Computed values

| Formula | Space group | Functional | Mean atomic volume [Å³ per atom] |
|---|---|---|---|
| Ba2La2ZnW2O12 | R-3 | r2SCAN | 13.5 |
| CrInRb₂F₆ | Fm3̄m | r2SCAN+U | 17.9 |
| FeZrF6 | Immm | r2SCAN+U | 16.9 |
| Os₂WSi₂ | P3̄m1 | r2SCAN | 15.4 |
| V₂Mg₃O₈ | R3̄m | r2SCAN | 10.9 |
| Zn₈Ag₉Sr₂ | R3̄m | r2SCAN | 18.5 |
| InSe | P2₁/c | vdW-DF3-opt2 | 26.5 |
| Na3LiBr4 | Cmc21 | PBE | 27.2 |